Q: What does r2SCAN meta-GGA give for a freestanding (112) thin film (t = 1.13 nm) of NbAs (I41md, No. 109) (10 atomic layers, unlike faces with the top one Nb-terminated, with 3.2 N atoms/nm² adsorbed in an ordered layer on the top face) (remark: magnetic here, unlike the bulk, perhaps spuriously)?
A: The adsorbate height h_N measured from the film's topmost atom is 1.17 Å and the shortest N–Nb adsorbate–substrate distance is 1.90 Å.